Calculated properties

1. H3PO4-induced splitting of In(OH)2(H2O)-SbH2 (InSb model cluster) at its In–Sb bond under aqueous conditions, 3 additional explicit H₂O, etchant at 1 mol L⁻¹, path starting with binding of the new group at the metal center: ωB97M-V/SMD//B3LYP-D4 (remark: this method missed its lab check; includes the metal's uptake of water; the metal may hold too few waters) ΔE_elec of the reactant complex vs. separated reactants -132.8 kJ mol⁻¹, electronic energy of the first saddle point (In–O bond formation) measured from the separated reactants -103.6 kJ mol⁻¹, electronic energy of the first intermediate (bond intact, new non-water ligand on the metal) relative to the separated reactants -150.2 kJ mol⁻¹, ΔE(TS2, 2 H transfers) relative to separated reactants -15.1 kJ mol⁻¹, ΔE_elec (separated reactants → Int2, bond intact, new metal-bound group other than H2O) -66.5 kJ mol⁻¹, electronic energy of TS3 (In-Sb bond cleavage) relative to the separated reactants -57.3 kJ mol⁻¹
2. Si–O bond-breaking reaction with two HF in aqueous etching of SiO2, modeled by the SiF3-OSiH3 cluster, associative mechanism, 3 additional explicit waters, preformed etchant complex at 1 mol/L: ωB97M-V/SMD//B3LYP-D4 (remark: this method missed its lab check) ΔE_elec of the reactant complex vs. separated reactants -26.9 kJ mol⁻¹, TS1 electronic energy relative to infinitely separated reactants (Si-F bond forming, H transferring) -23.9 kJ mol⁻¹, Eel(INT1, adduct) − Eel(separated reactants) -59.2 kJ mol⁻¹, electronic energy of the second transition state relative to the separated reactants (Si-F forms and 2 H transfers) -41.5 kJ/mol, electronic energy of the adduct intermediate IM2 with respect to the separated reactants -84.9 kJ mol⁻¹, electronic energy of TS3 (Si–O bond cleavage and H transfer) relative to separated reactants -62.3 kJ mol⁻¹
3. HF-facilitated splitting of the Si–N linkage of SiF3-N(SiH3)2 (a molecular model of silicon nitride) by water in aqueous media, 1 M etchant, 3 more waters treated explicitly, associative channel: ωB97M-V/SMD//B3LYP-D4 (remark: this method missed its lab check) ΔE_elec of the reactant complex vs. separated reactants -31.8 kJ mol⁻¹, TS1 electronic energy relative to infinitely separated reactants (Si-F bond forming, H transferring) -28.8 kJ mol⁻¹, Eel(INT1, adduct) − Eel(separated reactants) -78.3 kJ mol⁻¹, Eel(TS2, H transfer) − Eel(separated reactants) -40.7 kJ mol⁻¹, electronic energy of the adduct intermediate IM2 with respect to the separated reactants -63.0 kJ mol⁻¹, electronic energy of transition state 3, where the silicon–oxygen bond forms, relative to infinitely separated reactants -57.3 kJ mol⁻¹
4. HBr-induced splitting of TaO(OH)2-OTaO(OH)2 (Ta2O5 model cluster) at its Ta–O bond under aqueous conditions, pathway with the new ligand coordinating to the metal first, 3 additional explicit waters, preformed etchant complex at 1 mol/L: ωB97M-V/SMD//B3LYP-D4 (remark: this method missed its lab check; includes the metal's uptake of water; the metal may hold too few waters; forms with a further bridge, which can be much lower, were left out) ΔE_elec of the reactant complex vs. separated reactants -158.5 kJ mol⁻¹, electronic energy of the first saddle point (Ta–Br bond formation) measured from the separated reactants -119.2 kJ mol⁻¹, ΔEel of the intermediate vs. separated reactants (scissile bond intact, new non-aqua ligand on the metal) -149.3 kJ mol⁻¹, electronic energy of TS2 (Ta-O bond cleavage) relative to the separated reactants -107.3 kJ mol⁻¹, ΔE_elec of the product complex vs. separated reactants -118.7 kJ mol⁻¹
5. the aqueous oxidation of the Ge-Ge bond of Ge(GeH3)(OH)2-GeH3 (a cluster model of germanium) by peracetic acid, 3 further explicit waters, etchant at 1 mol/L, multistep oxidation: ωB97M-V/SMD//B3LYP-D4 (remark: this method missed its lab check) ΔE_elec of the reactant complex vs. separated reactants -50.3 kJ mol⁻¹, electronic energy of TS1 (Ge–O bond formation and 2 H transfers) relative to the separated reactants 16.5 kJ mol⁻¹, ΔEel(separated reactants → intermediate adduct) -0.4 kJ mol⁻¹, electronic energy of the second transition state relative to the separated reactants (Ge-O forms, Ge-Ge breaks and O-O breaks) 50.1 kJ/mol, ΔE_elec of the product complex vs. separated reactants -433.0 kJ mol⁻¹
6. the aqueous cleavage of the Si-Si bond of Si(SiH3)(OH)2-SiH3 (a cluster model of silicon) by OH⁻, 3 further explicit waters, etchant at 1 mol/L, associative path: ωB97M-V/SMD//B3LYP-D4 (remark: this method missed its lab check) ΔE_elec of the reactant complex vs. separated reactants -83.8 kJ mol⁻¹, electronic energy of the first saddle point (Si–O bond formation) measured from the separated reactants -44.1 kJ mol⁻¹, Eel(INT1, adduct) − Eel(separated reactants) -72.0 kJ mol⁻¹, electronic energy of TS2 (Si–Si bond cleavage) relative to separated reactants -66.0 kJ mol⁻¹, electronic energy of the second intermediate (bond cleaved, new group on the central atom) relative to the separated reactants -91.1 kJ mol⁻¹, ΔE(TS3, H transfer) relative to isolated reactants -74.2 kJ mol⁻¹
7. HF-induced splitting of SiH2(OH)-GeH3 (SiGe model cluster) at its Si–Ge bond under aqueous conditions, 1 M etchant, 3 more waters treated explicitly, associative channel: ωB97M-V/SMD//B3LYP-D4 (remark: this method missed its lab check) ΔE_elec of the reactant complex vs. separated reactants -29.8 kJ mol⁻¹, electronic energy of TS1 (Si–F bond formation and 2 H transfers) relative to the separated reactants 0.0 kJ mol⁻¹, Eel(INT1, adduct) − Eel(separated reactants) -4.5 kJ mol⁻¹, electronic energy of TS2 (Si-Ge bond cleavage) relative to the separated reactants 13.1 kJ mol⁻¹, electronic energy of the second intermediate (bond cleaved, new group on the central atom) relative to the separated reactants -0.6 kJ mol⁻¹, ΔE(TS3) vs. separated reactants (2 H transfers) 11.8 kJ mol⁻¹
8. Si–O bond cleavage in Si(OH)2F-OSi(OH)3 (SiO2 cluster model) by HF with H3PO4 in aqueous solution, associative mechanism, 3 additional explicit waters, preformed etchant complex at 1 mol/L: ωB97M-V/SMD//B3LYP-D4 (remark: this method missed its lab check) ΔE_elec of the reactant complex vs. separated reactants -57.5 kJ mol⁻¹, TS1 electronic energy relative to infinitely separated reactants (Si-F bond forming, H transferring) -38.6 kJ mol⁻¹, Eel(INT1, adduct) − Eel(separated reactants) -61.2 kJ mol⁻¹, Eel(TS2, H transfer) − Eel(separated reactants) -36.8 kJ mol⁻¹, electronic energy of the adduct intermediate IM2 with respect to the separated reactants -43.6 kJ mol⁻¹, electronic energy of TS3 (Si-O bond cleavage) relative to the separated reactants -47.2 kJ mol⁻¹
9. HF-induced splitting of Si(OH)3-NHBH2 (SiBN model cluster) at its Si–N bond with H3O⁺ as co-reactant under aqueous conditions, associative mechanism, 3 additional explicit waters, preformed etchant complex at 1 mol/L: ωB97M-V/SMD//B3LYP-D4 (remark: this method missed its lab check) ΔE_elec of the reactant complex vs. separated reactants -39.9 kJ mol⁻¹, electronic energy of TS1 (Si–F bond formation and 3 H transfers) relative to the separated reactants -10.3 kJ mol⁻¹, Eel(INT1, adduct) − Eel(separated reactants) -62.8 kJ mol⁻¹, ΔE(TS2, 2 H transfers) relative to separated reactants -3.7 kJ mol⁻¹, electronic energy of the adduct intermediate IM2 with respect to the separated reactants -24.9 kJ mol⁻¹, ΔE(TS3, H transfer) relative to isolated reactants -14.4 kJ mol⁻¹
10. HF-induced splitting of GeCl(OH)2-OGeH3 (GeO2 model cluster) at its Ge–O bond under aqueous conditions, 1 M etchant, 3 more waters treated explicitly, associative channel: ωB97M-V/SMD//B3LYP-D4 (remark: this method missed its lab check) ΔE_elec of the reactant complex vs. separated reactants -35.9 kJ mol⁻¹, electronic energy of TS1 (Ge–F bond formation and 2 H transfers) relative to the separated reactants -25.9 kJ mol⁻¹, Eel(INT1, adduct) − Eel(separated reactants) -58.7 kJ mol⁻¹, Eel(TS2, H transfer) − Eel(separated reactants) -47.1 kJ mol⁻¹, electronic energy of the adduct intermediate IM2 with respect to the separated reactants -55.3 kJ mol⁻¹, electronic energy of TS3 (Ge-O bond cleavage) relative to the separated reactants -33.8 kJ mol⁻¹
11. cleavage of the Si–C bond in Si(OH)3-CH2SiH3 (model cluster for SiC or SiCO) by aqueous OH⁻, 1 M etchant, 3 more waters treated explicitly, associative channel: ωB97M-V/SMD//B3LYP-D4 (remark: this method missed its lab check) ΔE_elec of the reactant complex vs. separated reactants -81.4 kJ mol⁻¹, electronic energy of the first saddle point (Si–O bond formation) measured from the separated reactants -32.4 kJ mol⁻¹, ΔEel(separated reactants → intermediate adduct) -57.4 kJ mol⁻¹, electronic energy of TS2 (Si-C bond cleavage and H transfer) relative to the separated reactants 19.4 kJ mol⁻¹, ΔE_elec of the product complex vs. separated reactants -157.7 kJ mol⁻¹
12. rupture of the Hf–O linkage of HfF3–OSi(OH)3 (a molecular model of hafnium silicate) on reaction with HCl in water, pathway with the new ligand coordinating to the metal first, 3 additional explicit waters, preformed etchant complex at 1 mol/L: ωB97M-V/SMD//B3LYP-D4 (remark: this method missed its lab check; includes the metal's uptake of water; the metal may hold too few waters; forms with a further bridge, which can be much lower, were left out) ΔE_elec of the reactant complex vs. separated reactants -132.6 kJ mol⁻¹, electronic energy of the first saddle point (Hf–Cl bond formation) measured from the separated reactants -111.5 kJ mol⁻¹, ΔEel of the intermediate vs. separated reactants (scissile bond intact, new non-aqua ligand on the metal) -137.1 kJ mol⁻¹, electronic energy of TS2 (Hf-O bond cleavage) relative to the separated reactants -121.9 kJ mol⁻¹, ΔE_elec of the product complex vs. separated reactants -145.9 kJ mol⁻¹
13. aqueous oxidation of the Si-C bond of Si(OH)3-CH2SiH3 (a cluster model of SiC or SiCO) by peracetic acid, with 3 extra water molecules treated explicitly, 1 mol L⁻¹ etchant, oxidation via a multistep mechanism: ωB97M-V/SMD//B3LYP-D4 (remark: this method missed its lab check) ΔE_elec of the reactant complex vs. separated reactants -51.6 kJ mol⁻¹, TS1 electronic energy relative to infinitely separated reactants (Si-O bond forming, H transferring) 39.3 kJ mol⁻¹, ΔEel(separated reactants → intermediate adduct) -10.1 kJ mol⁻¹, ΔE_elec of the product complex vs. separated reactants -370.7 kJ mol⁻¹
14. aqueous-phase reaction of H2O with GeH(OH)2-GeH3 (Ge cluster model) that breaks the Ge-Ge bond, +3 explicit H2O, pure H2O, direct, no adduct: ωB97M-V/SMD//B3LYP-D4 (remark: this method missed its lab check) ΔE_elec of the reactant complex vs. separated reactants -36.1 kJ mol⁻¹, electronic energy of the first transition state relative to the separated reactants (Ge-O forms, Ge-Ge breaks and H transfer) 96.3 kJ/mol, relative electronic energy of the bond-cleaved intermediate with a new group on the central atom (separated reactants as zero) 89.2 kJ mol⁻¹, ΔE(TS2, 2 H transfers) relative to separated reactants 113.1 kJ mol⁻¹, ΔE_elec of the product complex vs. separated reactants -31.1 kJ mol⁻¹
15. the aqueous cleavage of the Si-O bond of Si(OSiH3)(CH3)2-OSiH3 (a cluster model of a low-k organosilicate) by F⁻, 3 further explicit waters, etchant at 1 mol/L, direct path with no adduct: ωB97M-V/SMD//B3LYP-D4 (remark: this method missed its lab check) ΔE_elec of the reactant complex vs. separated reactants -31.1 kJ mol⁻¹, electronic energy of the transition state relative to the separated reactants (Si-F forms and Si-O breaks) 50.0 kJ/mol, ΔE_elec of the product complex vs. separated reactants -5.3 kJ mol⁻¹
16. the aqueous cleavage of the Si-Cl bond of SiH2(SiH3)-Cl (a cluster model of silicon after a halogen's etch) by OH⁻, 3 further explicit waters, etchant at 1 mol/L, direct path with no adduct: ωB97M-V/SMD//B3LYP-D4 (remark: this method missed its lab check) ΔE_elec of the reactant complex vs. separated reactants -21.0 kJ mol⁻¹, ΔE_elec of the product complex vs. separated reactants -156.0 kJ mol⁻¹
17. the aqueous cleavage of the Si-O bond of SiF-O at a corner of the cage Si4O6, whose other corners bear H (a cluster model of SiO2) by acid hydrolysis with H3O⁺, 3 further explicit waters, etchant at 1 mol/L, associative path: ωB97M-V/SMD//B3LYP-D4 (remark: this method missed its lab check; probably too high, as the hydronium must stay beside the bond) ΔE_elec of the reactant complex vs. separated reactants -23.5 kJ mol⁻¹, TS1 electronic energy relative to infinitely separated reactants (Si-O bond forming, H transferring) -12.0 kJ mol⁻¹, Eel(INT1, adduct) − Eel(separated reactants) -18.3 kJ mol⁻¹, electronic energy of the second transition state relative to the separated reactants (Si-O forms and H transfer) -4.0 kJ/mol, electronic energy of the adduct intermediate IM2 with respect to the separated reactants -32.5 kJ mol⁻¹, ΔE(TS3, H transfer) relative to isolated reactants -19.4 kJ mol⁻¹
18. wet-chemical oxidation of the Ge-H bond in GeH3-H with an aqueous H2O2 solution, 3 additional explicit water molecules, 1 M etchant, single-step oxidation: ωB97M-V/SMD//B3LYP-D4 (remark: this method missed its lab check) ΔE_elec of the reactant complex vs. separated reactants -13.1 kJ mol⁻¹, ΔE_elec of the product complex vs. separated reactants -387.9 kJ mol⁻¹
19. aqueous reaction in which H2O2 combined with HCl oxidizes the silicon–silicon bond of Si(SiH3)2(OH)-SiH3 (a molecular model of silicon), 3 extra waters included explicitly, relative to the preassociated etchant at 1 M, multistep oxidation path: ωB97M-V/SMD//B3LYP-D4 (remark: this method missed its lab check) ΔE_elec of the reactant complex vs. separated reactants -38.2 kJ mol⁻¹, TS1 electronic energy relative to infinitely separated reactants (Si-O bond forming, H transferring) 49.4 kJ mol⁻¹, ΔEel(separated reactants → intermediate adduct) 35.9 kJ mol⁻¹, electronic energy of the second transition state relative to the separated reactants (Si-O forms, Si-Si breaks, O-O breaks and 2 H transfers) 55.4 kJ/mol, ΔE_elec of the product complex vs. separated reactants -575.7 kJ mol⁻¹
20. reaction of Ge(OH)3-Cl with F⁻ in water that breaks the Ge–Cl bond, 1 M etchant, 3 more waters treated explicitly, associative channel: ωB97M-V/SMD//B3LYP-D4 (remark: this method missed its lab check) ΔE_elec of the reactant complex vs. separated reactants -63.5 kJ mol⁻¹, electronic energy of the first saddle point (Ge–F bond formation) measured from the separated reactants -53.9 kJ mol⁻¹, ΔEel(separated reactants → intermediate adduct) -94.1 kJ mol⁻¹, electronic energy of TS2 (Ge-Cl bond cleavage) relative to the separated reactants -84.2 kJ mol⁻¹, ΔE_elec of the product complex vs. separated reactants -94.7 kJ mol⁻¹
21. aqueous cleavage of the Si-Si bond of Si(OSiH3)3-SiH3 (a cluster model of silicon under its native oxide) by F⁻, 1 M etchant, 3 more waters treated explicitly, associative channel: ωB97M-V/SMD//B3LYP-D4 (remark: this method missed its lab check) ΔE_elec of the reactant complex vs. separated reactants -28.8 kJ mol⁻¹, electronic energy of the first saddle point (Si–F bond formation) measured from the separated reactants -41.8 kJ mol⁻¹, Eel(INT1, adduct) − Eel(separated reactants) -57.6 kJ mol⁻¹, electronic energy of TS2 (Si–Si bond cleavage) relative to separated reactants 7.7 kJ mol⁻¹, electronic energy of the second intermediate (bond cleaved, new group on the central atom) relative to the separated reactants -27.3 kJ mol⁻¹, ΔE(TS3, H transfer) relative to isolated reactants 11.2 kJ mol⁻¹
22. the aqueous cleavage of the Si-N bond of Si(OH)3-N(CH3)2 (a cluster model of SiCN) by F⁻, 3 further explicit waters, etchant at 1 mol/L, associative path: ωB97M-V/SMD//B3LYP-D4 (remark: this method missed its lab check) ΔE_elec of the reactant complex vs. separated reactants -70.6 kJ mol⁻¹, electronic energy of the first saddle point (Si–F bond formation) measured from the separated reactants -38.3 kJ mol⁻¹, ΔEel(separated reactants → intermediate adduct) -72.6 kJ mol⁻¹, electronic energy of TS2 (Si-N bond cleavage) relative to the separated reactants -65.1 kJ mol⁻¹, ΔE_elec of the product complex vs. separated reactants -95.8 kJ mol⁻¹
23. aqueous cleavage of the B-O bond of B(OH)2-OSi(OH)3 (a cluster model of borosilicate glass) by HF2⁻ with NH4⁺, associative mechanism, 3 additional explicit waters, preformed etchant complex at 1 mol/L: ωB97M-V/SMD//B3LYP-D4 (remark: this method missed its lab check) ΔE_elec of the reactant complex vs. separated reactants -54.6 kJ mol⁻¹, electronic energy of the first saddle point (B–F bond formation) measured from the separated reactants -34.0 kJ mol⁻¹, Eel(INT1, adduct) − Eel(separated reactants) -59.2 kJ mol⁻¹, ΔE(TS2, 2 H transfers) relative to separated reactants -41.7 kJ mol⁻¹, electronic energy of the adduct intermediate IM2 with respect to the separated reactants -51.5 kJ mol⁻¹, electronic energy of TS3 (B-O bond cleavage) relative to the separated reactants -39.4 kJ mol⁻¹
24. the aqueous cleavage of the Si-N bond of SiF3-NHSiH3 (a cluster model of silicon nitride) by acid hydrolysis with H3O⁺, 3 further explicit waters, etchant at 1 mol/L, associative path: ωB97M-V/SMD//B3LYP-D4 (remark: this method missed its lab check; probably too high, as the hydronium must stay beside the bond) ΔE_elec of the reactant complex vs. separated reactants -21.4 kJ mol⁻¹, electronic energy of the first saddle point (Si–O bond formation) measured from the separated reactants -19.5 kJ mol⁻¹, Eel(INT1, adduct) − Eel(separated reactants) -28.6 kJ mol⁻¹, ΔE(TS2, 2 H transfers) relative to separated reactants -12.0 kJ mol⁻¹, ΔE_elec of the product complex vs. separated reactants -98.1 kJ mol⁻¹
25. the aqueous cleavage of the Al-N bond of [Al(OH)3-NH2]⁻ (a cluster model of AlN in an alkali) by HCl, 3 further explicit waters, etchant at 1 mol/L, its parts already together, a path on which the metal first binds the new group: ωB97M-V/SMD//B3LYP-D4 (remark: this method missed its lab check; includes the metal's uptake of water; the metal may hold too few waters) ΔE_elec of the reactant complex vs. separated reactants -175.7 kJ mol⁻¹, electronic energy of the first saddle point (Al–Cl bond formation) measured from the separated reactants -165.8 kJ mol⁻¹, ΔEel of the intermediate vs. separated reactants (scissile bond intact, new non-aqua ligand on the metal) -171.7 kJ mol⁻¹, electronic energy of TS2 (Al-N bond cleavage) relative to the separated reactants -130.6 kJ mol⁻¹, ΔE_elec of the product complex vs. separated reactants -144.9 kJ mol⁻¹
26. aqueous Si–C hydrolysis by H2O in SiC or SiCO modeled as a Si(OH)3-CH2CH2SiH3 cluster, +3 explicit H2O, pure H2O, direct, no adduct: ωB97M-V/SMD//B3LYP-D4 (remark: this method missed its lab check) ΔE_elec of the reactant complex vs. separated reactants -39.5 kJ mol⁻¹, electronic energy of the transition state relative to the separated reactants (Si-O forms, Si-C breaks and 4 H transfers) 149.6 kJ/mol, ΔE_elec of the product complex vs. separated reactants -132.0 kJ mol⁻¹
27. aqueous cleavage of the Si-N bond of Si(NH2)3-N(SiH3)2 (a cluster model of silicon nitride) by NH2OH (by its O), 1 M etchant, 3 more waters treated explicitly, associative channel: ωB97M-V/SMD//B3LYP-D4 (remark: this method missed its lab check) ΔE_elec of the reactant complex vs. separated reactants -37.6 kJ mol⁻¹, electronic energy of the first saddle point (Si–O bond formation) measured from the separated reactants 13.5 kJ mol⁻¹, Eel(INT1, adduct) − Eel(separated reactants) -63.8 kJ mol⁻¹, Eel(TS2, H transfer) − Eel(separated reactants) -21.2 kJ mol⁻¹, electronic energy of the adduct intermediate IM2 with respect to the separated reactants -31.0 kJ mol⁻¹, electronic energy of transition state 3, where the silicon–oxygen bond forms, relative to infinitely separated reactants -0.4 kJ mol⁻¹
28. hydrolytic cleavage of the silicon–germanium bond of the SiGe model compound Si(GeH3)(OH)2-GeH3 by H2O in an aqueous medium, pure water, 3 explicit water molecules added, via the associative pathway: ωB97M-V/SMD//B3LYP-D4 (remark: this method missed its lab check) ΔE_elec of the reactant complex vs. separated reactants -40.3 kJ mol⁻¹, TS1 electronic energy relative to infinitely separated reactants (Si-O bond forming, H transferring) 22.1 kJ mol⁻¹, Eel(INT1, adduct) − Eel(separated reactants) 20.2 kJ mol⁻¹, electronic energy of TS2 (Si-Ge bond cleavage) relative to the separated reactants 22.1 kJ mol⁻¹, electronic energy of the second intermediate (bond cleaved, new group on the central atom) relative to the separated reactants 2.9 kJ mol⁻¹, ΔE(TS3, H transfer) relative to isolated reactants 7.4 kJ mol⁻¹
29. HF2⁻ attack on SiH3–OSiH3 (molecular model of HSQ) in water with cleavage of the Si–O bond, 1 M etchant, 3 more waters treated explicitly, associative channel: ωB97M-V/SMD//B3LYP-D4 (remark: this method missed its lab check) ΔE_elec of the reactant complex vs. separated reactants -21.0 kJ mol⁻¹, electronic energy of TS1 (Si–F bond formation and 2 H transfers) relative to the separated reactants 7.0 kJ mol⁻¹, ΔEel(separated reactants → intermediate adduct) -28.7 kJ mol⁻¹, electronic energy of TS2 (Si–O bond cleavage and 2 H transfers) relative to separated reactants -5.1 kJ mol⁻¹, ΔE_elec of the product complex vs. separated reactants -57.7 kJ mol⁻¹
30. the aqueous cleavage of the Si-N bond of Si(NHSiH3)3-NH2 (a cluster model of silicon nitride) by water (helped by H2PO4⁻), 3 further explicit waters, etchant at 1 mol/L, associative path: ωB97M-V/SMD//B3LYP-D4 (remark: this method missed its lab check) ΔE_elec of the reactant complex vs. separated reactants -44.8 kJ mol⁻¹, TS1 electronic energy relative to infinitely separated reactants (Si-O bond forming, H transferring) -20.6 kJ mol⁻¹, ΔEel(separated reactants → intermediate adduct) -68.2 kJ mol⁻¹, electronic energy of TS2 (Si-N bond cleavage) relative to the separated reactants -60.1 kJ mol⁻¹, ΔE_elec of the product complex vs. separated reactants -110.0 kJ mol⁻¹
31. the aqueous cleavage of the Sc-N bond of Sc(OH)2(H2O)-NHSc(OH)2(H2O) (a cluster model of ScN) by water, 3 further explicit waters, in pure water, hydrolysis: ωB97M-V/SMD//B3LYP-D4 (remark: this method missed its lab check; includes the metal's uptake of water; the metal may hold too few waters; forms with a further bridge, which can be much lower, were left out) ΔE_elec of the reactant complex vs. separated reactants -143.1 kJ mol⁻¹, electronic energy of the transition state relative to the separated reactants (Sc-N breaks and H transfer) -92.4 kJ/mol, ΔE_elec of the product complex vs. separated reactants -181.8 kJ mol⁻¹
32. aqueous cleavage of the Si-O bond of SiF-O at a corner of the cage Si4O6, whose other corners bear H (a cluster model of SiO2) by HF, 1 M etchant, 3 more waters treated explicitly, associative channel: ωB97M-V/SMD//B3LYP-D4 (remark: this method missed its lab check) ΔE_elec of the reactant complex vs. separated reactants -23.9 kJ mol⁻¹, TS1 electronic energy relative to infinitely separated reactants (Si-F bond forming, H transferring) -10.6 kJ mol⁻¹, ΔEel(separated reactants → intermediate adduct) -52.2 kJ mol⁻¹, electronic energy of TS2 (Si-O bond cleavage and H transfer) relative to the separated reactants -40.6 kJ mol⁻¹, ΔE_elec of the product complex vs. separated reactants -104.3 kJ mol⁻¹